Simulation summary

| Crystal | Space group | System | Theory | Remark | Highest Γ-point phonon frequency [cm-1] |
|---|---|---|---|---|---|
| PbMn4Ba2Ge3 | No. 38 | - | PET-OMat-S (machine-learned potential) | doubtful: it relaxed to a cell whose proportions differ from the given one's by over 8%; without LO-TO splitting | 236 |
| RhNiAg4 | Pmmm | - | HSE06 | doubtful; without LO-TO splitting | 184 |
| GaTi2N | No. 166 | strained +2.25% in shear between [1-100] and [0001] | PET-OMat-S (machine-learned potential) | without LO-TO splitting | 602 |
| In2Se | No. 164 | - | HSEsol | without LO-TO splitting | 129 |